Calculated properties

tantalum diboride in P6/mmm, vacancy-mediated Be diffusion, on the Ta sublattice, in a pair with one Ta vacancy by r2SCAN (remark: not checked against measurements; the ideal crystal is unstable in this method) -> impurity–vacancy binding energy (positive if attractive) 0.52 eV
tantalum hemicarbide in P-3m1, vacancy-mediated Ga diffusion, on the Ta sublattice, in a pair with one Ta vacancy by r2SCAN (remark: not checked against measurements) -> impurity–vacancy binding energy (positive if attractive) 0.71 eV
TiC in Fm-3m, Y migration by the vacancy mechanism, on Ti's site, paired with a vacancy of Ti by r2SCAN (remark: not checked against measurements) -> impurity–vacancy binding energy (positive if attractive) 1.09 eV
zirconium nitride in Fm-3m, vacancy-mediated Sc diffusion, on the Zr sublattice, in a pair with one Zr vacancy by RPBE on r²SCAN geometries (remark: not checked against measurements) -> impurity–vacancy binding energy (positive if attractive) 0.01 eV
tantalum carbide in Fm-3m, vacancy-mediated La diffusion, on the Ta sublattice, in a pair with one Ta vacancy by RPBE on r²SCAN geometries (remark: not checked against measurements) -> impurity–vacancy binding energy (positive if attractive) -0.05 eV
IrAl intermetallic in Pm-3m, vacancy-mediated Sb diffusion, on the Al sublattice, in a pair with one Al vacancy by optB86b-vdW on r²SCAN geometries (remark: not checked against measurements; may not be converged with the cell's size) -> impurity–vacancy binding energy (positive if attractive) 0.65 eV
niobium nitride in P-6m2, vacancy-mediated Re diffusion, on the Nb sublattice, in a pair with one Nb vacancy by PBEsol on r²SCAN geometries (remark: not checked against measurements) -> impurity–vacancy binding energy (positive if attractive) 0.14 eV
niobium disilicide in P6222, vacancy-mediated Ca diffusion, on the Si sublattice, in a pair with one Si vacancy by optB86b-vdW on r²SCAN geometries (remark: not checked against measurements) -> impurity–vacancy binding energy (positive if attractive) 1.34 eV
vanadium nitride in P-6m2, vacancy-mediated Ca diffusion, substituting for V, as a complex with a vacant V site by RPBE on r²SCAN geometries (remark: not checked against measurements; a structure wasn't relaxed in its final electronic state) -> impurity–vacancy binding energy (positive if attractive) 0.83 eV
titanium tantalum nitride TiTaN2 in I41/amd, vacancy-mediated Pt diffusion, ordered alloy, substitutional on the N site, paired with a N vacancy by r2SCAN (remark: not checked against measurements) -> impurity–vacancy binding energy (positive if attractive) 0.25 eV
OsAl intermetallic in Pm-3m, vacancy-mediated Sb diffusion, on the Os sublattice, in a pair with one Os vacancy by PBEsol on r²SCAN geometries (remark: not checked against measurements) -> impurity–vacancy binding energy (positive if attractive) 0.28 eV
RuTi in Pm-3m, Mg migration by the vacancy mechanism, on Ti's site, paired with a vacancy of Ti by RPBE on r²SCAN geometries (remark: not checked against measurements; may not be converged with the cell's size) -> impurity–vacancy binding energy (positive if attractive) -0.28 eV